Calculated properties

r²SCAN predicts that Mn9FeZnAl4B10 (space group Amm2) has a formation energy of -0.4 eV per atom.

r2SCAN+rVV10 gives AlSbO3S (space group P-1) a formation energy of -2.0 eV per atom.

r2SCAN+U gives Be3AlV2O8 (space group P21/m) a formation energy of -2.8 eV per atom.

r2SCAN+rVV10 predicts that SnAlAsO4 (space group R3m) has a formation energy of -1.8 eV per atom.

r2SCAN+rVV10 gives Pt3P4 (space group Cc) a formation energy of -0.7 eV per atom.

r²SCAN predicts that InNbWN4 (space group Cm) has a formation energy of -0.6 eV per atom.

r²SCAN gives Ta4Ge (space group P2) a formation energy of -0.2 eV per atom.

r²SCAN gives HfZnF6 (space group Pmn21) (non-spin-polarized) a formation energy of -3.5 eV per atom.

r²SCAN gives Co6Ir (space group R-3) a formation energy of 0.0 eV per atom.

r²SCAN predicts that Pd6Ni2B (space group Pmmm) has a formation energy of -0.1 eV per atom.

r²SCAN gives NaLiCuOF2 (space group P1) a formation energy of -2.2 eV per atom.

r²SCAN gives Ba2CuInS4 (space group P21/m) a formation energy of -1.5 eV per atom.

PBEsol gives ScFe2Ge (space group P63/mmc) a formation energy of -0.2 eV per atom.

r²SCAN gives BiPbCs (space group P212121) a formation energy of -0.4 eV per atom.

r2SCAN+rVV10 gives BaGe2NbN5 (space group P212121) a formation energy of -0.8 eV per atom.

r2SCAN+rVV10 predicts that Sc2Mg2Te5 (space group C2/c) has a formation energy of -1.2 eV per atom.